crystal & space group & case & functional & remark & result \\
\hline
α-cristobalite SiO2(101) with 4.9 single silanols per nm² & - & O atom (in a molecule with no bond to the surface; bonded to C and Si; accepting an H bond from O) of intact adsorbed (3-aminopropyl)triethoxysilane, coverage 0.61 per nm² & HSE06 ΔSCF on r²SCAN+rVV10 geometries & not checked against measurements & core-level O 1s binding-energy shift (relative to O bonded to C and Si in gaseous APTES) 0.50 eV \\
clean Ge(100)-p(2×2) surface with asymmetric dimers & - & O atom (in CO; bonded to C) of reacted Mo(CO)6 (split into C5MoO5 (on Ge) and CO (on Ge)), coverage 0.78 per nm² & r²SCAN ΔSCF on r²SCAN+rVV10 geometries & not checked against measurements; other products may be lower; less sure, as electrons probably drifted into a level that the hole pulls down & core-level O 1s binding-energy shift (relative to O bonded to C in gaseous hexacarbonylmolybdenum) -1.45 eV; final-state (screening) part of the O 1s shift (relative to O bonded to C in gaseous hexacarbonylmolybdenum) -2.50 eV \\
amorphous InGaZnO4 & - & O atom (neighbours Ga at 1.84 Å (which has 4 O), Zn at 1.91 Å (4 O), Zn at 1.91 Å (4 O); 3.47 Å from the defect) at an O vacancy holding one H (charge -1; as H on metal; the missing O was bonded to 2 Ga and 1 Zn; nearest metals In at 2.0 Å, In at 2.1 Å, In at 2.4 Å, Ga at 2.8 Å and Ga at 3.5 Å) & HSE06 ΔSCF on r²SCAN geometries & not checked against measurements; a learned potential made the glass; it may ionize in a larger cell; metals trap two of the electrons, and in HSE06 such forms are almost never as stable as charge +1; without the cell's charged background, about 0.2 eV higher per unit of positive charge & O 1s core-level binding energy shift relative to the O average in the defect-free film -0.53 eV \\
amorphous In-Zn-O with In:Zn = 1:3 & - & O atom (neighbours Zn at 1.95 Å (which has 4 O), Zn at 2.07 Å (4 O), Zn at 2.08 Å (4 O), In at 2.11 Å (5 O); 2.44 Å from the defect) at an O vacancy (charge 0; the missing O was bonded to 3 In and 1 Zn; nearest metals In at 2.0 Å, In at 2.0 Å, In at 2.7 Å, Zn at 2.7 Å and Zn at 2.9 Å) & r²SCAN ΔSCF & not checked against measurements; a learned potential made the glass; it may ionize in a larger cell & O 1s core-level binding energy shift relative to the O average in the defect-free film 0.50 eV \\
Si$_4$O$_5$N$_2$/Si(001) stack & - & O atom (bonded to 2 Si at 1.62 to 1.64 Å with an angle of 131°; 0.2 Å from the defect's centre; 3.2 Å into the amorphous Si4O5N2 from the interface) at an N vacancy (charge -1; 3.0 Å into the amorphous Si4O5N2 from the interface) in a stack & PBEsol ΔSCF on HSE06 geometries & atoms' shifts narrowly missed their lab check; one small model of the interface; atoms move off their sites & O 1s core-level shift relative to the same atom in the defect-free structure 0.03 eV; initial-state component of the O 1s CLS vs. the same atom in the defect-free cell -0.18 eV; final-state relaxation contribution to the O 1s BE shift vs. the same atom with no defect 0.21 eV \\
hexagonal La$_2$O$_3$ & P$\bar{3}$m1 & germanium on the lanthanum site (Ge$_{La}$), charge -1, atom: O with 1 Ge at 1.91 Å and 3 La at 2.48 to 2.62 Å, 1.9 Å from the defect & r²SCAN ΔSCF & such values missed their lab check & O 1s binding energy shift with respect to the corresponding site in the pristine bulk 0.36 eV; O 1s binding energy minus its site-averaged value in the defect-free lattice 0.49 eV; initial-state component of the oxygen 1s XPS chemical shift, referenced to the same crystallographic site in the defect-free host 0.43 eV; final-state contribution to the O 1s core-level shift relative to the same site in the perfect crystal -0.07 eV \\
amorphous-phase In$_2$O$_3$ & - & O atom (neighbours In at 2.09 Å (which has 6 O), In at 2.15 Å (5 O), In at 2.17 Å (5 O), In at 2.22 Å (6 O)), defect-free, quenched sample 4 & LAK ΔSCF on r²SCAN geometries & not checked against measurements; a learned potential made the glass & O 1s core-level binding energy shift relative to the O average in the defect-free film 0.06 eV \\
amorphous In-Ga-Zn-O (In:Ga:Zn = 2:1:2) & - & O atom (of those within 4 Å) whose 1s level changes most at an O vacancy holding two H (charge 0) & r²SCAN ΔSCF & not checked against measurements; a learned potential made the glass; some sites include a lasting rearrangement of the glass & O 1s BE shift vs. the defect-free film's O mean (average of 4 sites) 0.00 eV; minimum ΔE$_B$(O 1s) over 4 sites, referenced to the mean for O in the defect-free film -0.78 eV; O 1s chemical shift with respect to the average O 1s binding energy in the defect-free film, highest of 4 sites 0.74 eV; 1σ scatter in ΔE$_B$(O 1s) over 4 sites 0.63 eV \\
amorphous-phase Ga$_2$O$_3$ & - & O atom (neighbours Ga at 1.78 Å (which has 4 O), Ga at 1.78 Å (4 O); 3.63 Å from the defect) at an O vacancy (charge 0; the missing O was bonded to 3 Ga; nearest metals Ga at 1.3 Å, Ga at 1.7 Å, Ga at 2.4 Å, Ga at 3.3 Å and Ga at 3.7 Å) & r²SCAN ΔSCF & not checked against measurements; a learned potential made the glass & O 1s core-level binding energy shift relative to the O average in the defect-free film -0.90 eV \\
amorphous In-Ga-Zn-O (In:Ga:Zn = 3:1:2) & - & O atom (of a hydroxyl; neighbours In at 2.20 Å (which has 6 O), In at 2.20 Å (4 O), In at 2.25 Å (6 O); H at 0.999 Å; 1.0 Å from the defect) at an O vacancy holding two H (charge +2; as one H on metal and a hydroxyl; the missing O was bonded to 2 In, 1 Ga and 1 Zn; nearest metals In at 2.0 Å, In at 2.2 Å, Ga at 2.2 Å, Zn at 2.9 Å and Ga at 3.4 Å) & r²SCAN ΔSCF & a learned potential made the glass; without the cell's charged background, about 0.2 eV higher per unit of positive charge & O 1s core-level binding energy shift relative to the O average in the defect-free film 1.23 eV \\
amorphous In-Ga-Zn-O (In:Ga:Zn = 2:2:1) & - & O atom (of a hydroxyl; neighbours Zn at 2.01 Å (which has 4 O), In at 2.14 Å (6 O), In at 2.54 Å (6 O); H at 0.981 Å; 0.98 Å from the defect) at interstitial H (charge -1; as a hydroxyl; nearest metals Zn at 2.5 Å, In at 2.7 Å, Zn at 2.7 Å, In at 3.0 Å and Ga at 3.1 Å) & LAK ΔSCF on r²SCAN geometries & a learned potential made the glass; metals trap two of the electrons, and in HSE06 such forms are almost never as stable as charge +1; without the cell's charged background, about 0.2 eV higher per unit of positive charge & O 1s core-level binding energy shift relative to the O average in the defect-free film 1.50 eV \\
amorphous In-Ga-Zn-O (In:Ga:Zn = 1:3:6) & - & O atom (neighbours Ga at 1.82 Å (which has 4 O), Zn at 1.95 Å (4 O), Zn at 1.99 Å (4 O); 2.77 Å from the defect) at an O vacancy (charge +2; the missing O was bonded to 1 In, 2 Ga and 1 Zn; nearest metals Zn at 2.3 Å, In at 2.6 Å, Ga at 2.8 Å, Ga at 2.9 Å and Ga at 3.1 Å) & LAK ΔSCF on r²SCAN geometries & not checked against measurements; a learned potential made the glass; without the cell's charged background, about 0.2 eV higher per unit of positive charge & O 1s core-level binding energy shift relative to the O average in the defect-free film 0.17 eV \\
monoclinic HfO2 & P21/c & La on Hf's site next to a vacancy of O, charge +1, on the O site with 3 Hf at 2.04 to 2.14 Å, atom: O with 2 Hf at 1.99 to 2.09 Å and 1 La at 2.21 Å, 2.2 Å from the defect & r²SCAN ΔSCF & such values missed their lab check & O 1s binding energy shift with respect to the corresponding site in the pristine bulk -0.19 eV; O 1s binding energy minus its site-averaged value in the defect-free lattice -0.43 eV; initial-state component of the oxygen 1s XPS chemical shift, referenced to the same crystallographic site in the defect-free host -0.18 eV; final-state contribution to the O 1s core-level shift relative to the same site in the perfect crystal -0.01 eV \\
clean NiAl(110) & - & O atom (bonded to C, and to Al of the surface; accepting an H bond from O) of intact adsorbed hexafluoroacetylacetone (enol), coverage 1.08 per nm² & PBEsol ΔSCF on r²SCAN+rVV10 geometries & not checked against measurements & core-level O 1s binding-energy shift (relative to O bonded to C in gaseous Hhfac, after adding the adsorbate-free surface's work function) -2.82 eV \\
Hf$_{0.5}$Zr$_{0.5}$O$_2$ (orthorhombic) between two W(001) contacts & - & O atom (bonded to 1 W at 2.00 Å and 3 Zr at 2.12 to 2.44 Å; 1.9 Å into the orthorhombic Hf0.5Zr0.5O2 from the electrode's outer plane that the polarization points away from) in a stack & PBEsol ΔSCF on r²SCAN geometries & atoms' shifts narrowly missed their lab check; one small model of the interface; the shift's zero is unsure by a few tenths of an eV & O 1s XPS chemical shift referenced to the mean line of atoms 3 to 5.5 Å from the metal in orthorhombic Hf$_{0.5}$Zr$_{0.5}$O$_2$ -0.25 eV; initial-state part of the O 1s shift (relative to the mean line 3 to 5.5 Å from the metal in the orthorhombic Hf0.5Zr0.5O2) 0.45 eV; final-state (screening) part of the O 1s shift (relative to the mean line 3 to 5.5 Å from the metal in the orthorhombic Hf0.5Zr0.5O2) -0.70 eV \\
amorphous In-Ga-Zn-O (In:Ga:Zn = 4:2:3) & - & O atom (neighbours Ga at 1.88 Å (which has 4 O), In at 2.05 Å (5 O), In at 2.06 Å (5 O); 2.43 Å from the defect) at an O vacancy (charge 0; the missing O was bonded to 3 In and 1 Zn; nearest metals Zn at 1.8 Å, In at 2.1 Å, In at 2.6 Å, In at 2.7 Å and Ga at 3.1 Å) & r²SCAN ΔSCF & not checked against measurements; a learned potential made the glass & O 1s core-level binding energy shift relative to the O average in the defect-free film -0.03 eV \\